Calculated properties

* tetragonal Pd5Cu2Sn (I4/mmm): r²SCAN per-atom electron population of the occupied Sn(5p) states 2.6, occupied Sn 5p band centre relative to EF -4.43 eV
* orthorhombic RbCe2S6 (Immm): r2SCAN+rVV10 per-atom electron population of the occupied Rb(4p) states 6.0, occupied Rb 4p band centre relative to EF -11.35 eV, per-atom electron population of the occupied Ce(5d) states 2.0, per-atom electron population of the occupied Ce(4f) states 1.1, occupied Ce 4f band centre relative to EF -1.02 eV, per-atom electron population of the occupied S(3p) states 4.4
* tetragonal Ba2Pt (P4_2/mnm): r²SCAN per-atom electron population of the occupied Ba(5p) states 6.0, occupied Ba 5p band centre relative to EF -14.11 eV, per-atom electron population of the occupied Pt(5d) states 9.5, occupied Pt 5d band centre relative to EF -2.85 eV
* monoclinic SrSbAs (Pm): r2SCAN+rVV10 per-atom electron population of the occupied Sb(5s) states 1.8, occupied Sb 5s band centre relative to EF -9.56 eV, per-atom electron population of the occupied Sb(5p) states 3.7, occupied Sb 5p band centre relative to EF -3.03 eV, per-atom electron population of the occupied As(4s) states 1.8, occupied As 4s band centre relative to EF -11.02 eV